Calculated properties

Task: estimate the HISS result for TlIrTe2 in P-3m1 (on the lattice of KIrTe2).
Answer: theoretical energy gap 0.00 eV